Computed values

compound	case	method	remark	E$_{TS}$ relative to neutral DB + HF(g) [eV]
SiO2 on Si(110)	Si dangling bond (backed by three Si, a centre of the Pb family) near the interface, 0.7 Å into the Si from interface 2, total charge 0, reaction: Si• + HF → Si-F + H	r2SCAN+rVV10	one path at one site in one model; the released atom ends up bonded, not free; an end point may not be fully relaxed; more than one step, with one saddle converged; not checked against measurements	0.79